perovskite BaZrO3 with 1 In for Zr and 1 Nb for Zr in 8 formula units, lowest arrangement found, stress-free, space group P-1; r2SCAN+rVV10 (remark: not checked against measurements; its symmetry isn't settled); effective coordination number of Zr: 6; largest displacement of Zr from its ideal site: 0.00 Å; mean bond length of Nb: 2.001 Å; shortest bond of Nb: 1.960 Å; effective coordination number of Nb: 6; largest displacement of Nb from its ideal site: 0.00 Å
perovskite SrZrO$_{3}$:Ce (1 Ce_Zr per 8 f.u.), unstressed P$\bar{1}$ structure; r2SCAN+rVV10 (remark: not checked against measurements); effective coordination number of Zr: 6; largest displacement of Zr from its ideal site: 0.00 Å; mean bond length of Ce: 2.213 Å; shortest bond of Ce: 2.211 Å; effective coordination number of Ce: 6; largest displacement of Ce from its ideal site: 0.00 Å